First-principles data

compound; space group; case; functional; theoretical smallest direct gap [eV]
tetragonal ordered AlAs0.4Sb0.6; I-4m2; biaxially strained by -1% in the (001) plane; PBEsol+D3; 0.777
orthorhombic ordered CdS0.25Se0.75; Pmn21; P = 3 GPa; HSE; 1.812